DFT results

At the rev-vdW-DF2 level, the Si-terminated C49-TiSi<sub>2</sub>(021) slab (cell edges a < c < b) with adsorbed O<sub>2</sub> (remark: this method missed its lab check on binding energies; some starts fell apart, so it may be short-lived) shows a harmonic-oscillator adsorption free energy at 10 Pa, 200 °C of -1.60 eV, a harmonic-oscillator adsorption free energy at 10 Pa, 300 °C of -1.36 eV and a harmonic-oscillator adsorption free energy at 10 Pa, 400 °C of -1.12 eV.
According to LAK on r²SCAN geometries, Fd-3m Si_(1−x)Ga_x with x = 1.56% (7.7×10²⁰ substitutional Ga atoms per cm³) (periodic array of neutral dopants, at the undoped r2SCAN lattice, no spin-orbit coupling) (remark: the same calculation in HSE06 missed its lab check) has an optical effective mass of the valence-band holes of 0.385 m₀ and an unscreened plasma frequency of 1.67 eV.
According to ωB97X-D3(BJ), gaseous Co(EtCp)2⁺ (singlet, cation of: bis(ethylcyclopentadienyl)cobalt) has a minimum Co–C distance between central atom and ligand of 2.024 Å, a max. central atom-ligand distance d(Co-C) of 2.054 Å and a EtCp-Co-EtCp angle of 179 degrees.
At the ωB97M-V/SMD//B3LYP-D4 level, the aqueous cleavage of the Ga-O bond of Ga(OH)2(H2O)-OIn(OH)2(H2O) (a cluster model of an oxide of In, Ga, Zn or Sn, such as IGZO or ITO) by oxalic acid (3 further explicit waters, etchant at 1 mol/L, a path on which the metal first binds the new group) (remark: this method missed its lab check; includes the metal's uptake of water; the metal may hold too few waters; forms with a further bridge, which can be much lower, were left out) shows a reactant complex (RC) electronic energy relative to infinitely separated reactants of -76.1 kJ/mol, an electronic energy change from the separated reactants to the first transition state (forming the Ga-O bond) of -50.7 kJ/mol, an electronic energy change from the separated reactants to the first intermediate (metal bearing a new group other than water, bond still intact) of -133.8 kJ/mol, a relative electronic energy of TS2 (2 H transfers, separated reactants as zero) of -88.1 kJ/mol, an electronic energy change from separated reactants to the second intermediate, in which the metal has gained a ligand other than water and the bond is still intact of -98.0 kJ/mol and a relative electronic energy of TS3 (Ga-O scission, separated reactants set to zero) of -87.1 kJ/mol.
According to r²SCAN + Landauer transport, the (20-21)[1-210] symmetric tilt grain boundary in hcp Os (remark: this method missed its lab check; may not be converged) has an areal resistance of 0.775 fΩ m², a R̄ of 48.5 % and a specific Landauer conductance (per unit area) of 0.6262 ×10¹⁵ S/m².
According to transition-state theory on optB88-vdW//r²SCAN+rVV10, the reaction [C5H14NSi]* + HfCp(NMe2)3 → NMe2* + [C5H14NSi]Hf(C5H5)(NMe2)2* (HfCp(NMe2)3 = (cyclopentadienyl)tris(dimethylamido)hafnium) at a full inhibitor layer of (dimethylamino)trimethylsilane (bound by SiMe3(NMe2) → SiC5H14N* + ½ H2; 2.0 per nm²) on clean tungsten (110) surface (1.48 nm² cell, gas at 10 Pa) (remark: not checked against measurements; from a constrained structure, not a true saddle; with estimated vibrations) has a log10 of the rate constant from the adsorbed state in s⁻¹ at 250 °C of -20.3.
According to r²SCAN+rVV10, a surface Zr atom (bonded to 6 O; 1.4 Å below the adsorbate-free surface's top heavy atom) beside reacted SiMe3Cl (split into C3H9Si (on O) and Cl (on Zr)) on hydroxylated monoclinic ZrO2(-111), with 4.5 bridging OH per nm² (coverage 0.75 per nm²) (remark: other products may be lower) has a length of the shortest zirconium–oxygen bond of 1.97 Å and a maximum bond distance r<sub>max</sub>(Zr–O) of 2.21 Å.
At the transition-state theory on rev-vdW-DF2//r²SCAN+rVV10 level, the reaction Mo(cht)(CO)3 → C10H7MoO3* + H* (by C-H scission; Mo(cht)(CO)3 = tricarbonyl(cycloheptatriene)molybdenum) on clean copper (111) surface (0.88 nm² cell, gas at 10 Pa) (remark: this method missed its lab check on sticking probabilities; assumes that the H is carried off; crowded by its periodic images; the adsorbed molecule has a nearly broken bond) shows a common logarithm of the net per-site reaction rate in s⁻¹ at 150 °C, competition from other reactions ignored of 1.5, a common logarithm of the net per-site reaction rate in s⁻¹ at 250 °C, competition from other reactions ignored of 1.0, a common logarithm of the net per-site reaction rate in s⁻¹ at 350 °C, competition from other reactions ignored of 0.6 and a common logarithm of the net per-site reaction rate in s⁻¹ at 450 °C, competition from other reactions ignored of 0.5.
At the LAK on r²SCAN geometries level, a Ga atom (bonded to 4 O; 3.58 Å from the defect) at an O vacancy (charge +2; the missing O was bonded to 1 In and 2 Zn; nearest metals Zn at 2.2 Å, In at 2.6 Å, Zn at 2.9 Å, Zn at 3.2 Å and In at 3.2 Å) in amorphous In-Ga-Zn oxide (In:Ga:Zn = 3:1:2) (remark: such values missed their lab check; a learned potential made the glass) shows a gallium-71 quadrupolar coupling C_Q of -12.7 MHz.
At the r²SCAN on HSE06 geometries level, a native N interstitial in α-GaN (charge +2, spin 1/2, about C1 symmetry, nucleus: N with 1 N at 1.18 Å and 2 Ga at 2.05 Å, part of the defect, 1.18 Å from the atom with the most spin) shows a C<sub>Q</sub>(¹⁴N) of 4.43 MHz and a net unpaired spin inside the atomic Voronoi polyhedron of 0.253 electrons.
At the rev-vdW-DF2//r²SCAN+rVV10 level, the reaction [C6H7N]* + MoO2Cl2 → [C6H7N]·MoO2Cl2 at a full inhibitor layer of aniline (bound by aniline → aniline*; 0.9 per nm²) on amorphous Al<sub>2</sub>O<sub>3</sub> surface with 7.2 F atoms per nm² (1.11 nm² cell) (remark: not checked against measurements; one patch of a glass that a learned potential made; the slab has a lower form) shows an E<sub>TS</sub> relative to the separated reactants of 0.59 eV, an activation barrier from the adsorbed state of 1.34 eV, a ΔE<sub>r</sub> for forming the adsorbed products from the non-interacting reactants of 0.57 eV and a reaction energy from the separated reactants to the separated products of 1.39 eV.
According to ωB97X-D3(BJ), the gas-phase conversion of TaF<sub>5</sub> to Ta(SiCl<sub>3</sub>)F<sub>4</sub> via silylation by Si<sub>2</sub>Cl<sub>6</sub> with release of SiCl<sub>3</sub>F has a r(Ta–F) of the reacting bond in the first reactant of 1.85 Å, a Mayer bond order of the first reactant's reacting tantalum–fluorine bond of 1.07, an atomic charge of Ta in the first reactant from Hirshfeld population analysis of 1.04 e, a Si–Si distance of the second reactant's reacting bond of 2.31 Å, a Mayer bond order for the Si-Si bond of the second reactant that undergoes reaction of 0.90 and a q<sub>Hirshfeld</sub>(Si) at the reaction site in reactant 2 of 0.24 e.